Calculated properties

Pd5Se [C2/m], (100) surface, 7.7 Å film; DFT-HSE06 (remark: doubtful: it includes the strain energy of another functional's geometry); surface energy 0.70 J/m²
cubic NiInSb(110) [F-43m], 8.7 Å film; DFT (LDA); surface energy 0.92 J/m²